Simulation summary

| Compound | Symmetry | System | Functional | Remark | Result |
|---|---|---|---|---|---|
| TiSi$_{2}$ | Fddd | cobalt dopant on a titanium site, rich limits set by the pure elements or spontaneous vacancies, ignoring other compounds | RPBE on r²SCAN geometries | not checked against measurements | solution energy (Ti-rich, Co from bulk Co) 1.70 eV; solution energy (Si-rich, Co from bulk Co) 0.15 eV |
| hydrogen-passivated silicon (001) 2×1 surface with one buried C atom just under the reaction site | - | reaction SiH4(g) + H* → SiH3* + H2(g) (exchange with a surface group; the molecule's Si atom gives one of its own H atoms to the leaving group, and takes the surface's) at a surface Si atom, 2.36 nm² cell | RPBE//r²SCAN+rVV10 | not checked against measurements | adsorption energy before reaction (negative if bound) 0.18 eV; reaction energy (from the separated reactants to the separated products) 0.15 eV; reaction energy (from the separated reactants to the adsorbed products, before desorption) 0.19 eV; desorption energy of the gaseous product -0.04 eV |
| α-AlF$_{3}$(01-12) at the hexacoordinated surface site | - | ligand transfer F* + SiCl4 → Cl* + SiFCl3, which hands Cl to a top Al atom (originally bonded to 6 F; already with 1 Cl in place of as many F), 1.92 nm² cell | rev-vdW-DF2//r²SCAN+rVV10 | r2SCAN+rVV10 missed its lab check on barriers; the product has a lower form | overall barrier (largest rise from any state to a later one, desorption included) 1.97 eV |
| 2×1-reconstructed Si(100) slab with both atoms of every dimer singly H-terminated | - | surface Si atom (bonded to H and 2 Si, and to O of the adsorbate; 0.1 Å above the adsorbate-free surface's top heavy atom) beside reacted EtCOOH (inserted into a surface Si-Si bond), coverage 0.85 per nm² | HSE06 ΔSCF on r²SCAN+rVV10 geometries | other products may be lower | core-level Si 2p3/2 binding energy (from the vacuum level of the adsorbate-free surface, calibrated to one measured line) 105.04 eV; core-level Si 2p3/2 binding-energy shift (relative to the substrate's own line) 1.13 eV |
| aqueous [CrCl$_{3}$(OH)(H$_{2}$O)$_{2}$]⁻ ion | - | octahedral, quartet | ωB97M-V/SMD//B3LYP-D4 with 12 explicit outer waters | - | total intrinsic atomic orbital charge on the outer waters -0.10 e |
| HfO$_{2}$ | P2$_{1}$/c | baddeleyite structure, axes a < b < c, β = 100°, in compression along [001], other stresses relaxed | DFT-PBEsol | - | true compressive stress (at 12% compressive strain) 18.3 GPa; true compressive stress (at 13% compressive strain) 18.9 GPa |
| Cl on O's site in amorphous In-Zn oxide (In:Zn = 1:1) | - | at an O site originally bonded to In at 2.08 Å, In at 2.09 Å, In at 2.26 Å, In at 2.33 Å | HISS | a learned potential made the glass; not checked against measurements; one site in one model; includes a lasting rearrangement of the glass | reaction energy of filling the O vacancy (negative if favourable) (from ½Cl2, charge +2 when empty and +1 when filled, Fermi level at the conduction band minimum) -1.77 eV |
| ordered In$_{0.75}$Al$_{0.25}$As | P-43m | tantalum dopant on an aluminum site, an ordered alloy | DD-RSH-CAM | - | emission width at 300 K (electron capture at charge +2) 0.18 eV |
| two-atom system of uncharged V and Cu in free space | - | lowest electronic state found, relative to the separate atoms | scalar-relativistic PBE0 | not checked against measurements | interaction energy (1.1 Å apart) 44.70 eV; interaction energy (1.2 Å apart) 27.54 eV; interaction energy (1.3 Å apart) 17.04 eV; interaction energy (1.4 Å apart) 10.55 eV; interaction energy (1.5 Å apart) 6.461 eV; interaction energy (1.6 Å apart) 3.815 eV |
| Si0.5Ge0.5(100)-(2×1), with one Cl on each dimer atom | - | etch step (*Si)2GeCl2 + Cl2(g) → (*Si)GeCl3 + *SiCl (Cl2 breaking the Ge-Si back bond; once the site has reacted with 1 Cl2), at a site where one Ge atom starts bonded to Cl at 2.14, Cl at 2.24, Si at 2.37, Si at 2.46 Å, 1.22 nm² cell | rev-vdW-DF2//r²SCAN+rVV10 | not checked against measurements; includes the strain of a crowded layer; one random arrangement of the alloy | adsorption energy before reaction (negative if bound) -0.19 eV; reaction energy (from the separated reactants to the product) -2.23 eV |
| InGaZnO$_{4}$ | P2/m | iridium dopant on a gallium site, with its cations ordered, net spin 0 μB at charge +2 and 1 μB at charge +1 | HSE06 + one-dimensional multiphonon theory | such values missed their lab check badly, and real capture can be far faster | direct multiphonon capture cross-section at 300 K (hole capture at charge +1) 1.1e-18 cm²; direct multiphonon capture cross-section at 150 K (hole capture at charge +1) 1.2e-19 cm²; direct multiphonon capture cross-section at 450 K (hole capture at charge +1) 3e-18 cm²; direct multiphonon capture coefficient at 300 K (hole capture at charge +1) 9.2e-12 cm³/s; activation energy of the capture cross-section near 300 K (hole capture at charge +1) 0.07 eV |
| SiH$_{3}$/(2×2)-O/Ir(111) with a quarter monolayer of fcc-site O | - | coverage 0.98 per nm², intact | r²SCAN+rVV10 | at best metastable, as a reacted form is lower in r2SCAN+rVV10 | shortest bond from adsorbate Si to surface Ir 2.39 Å; largest change in Si-H bond length on adsorption 0.007 Å |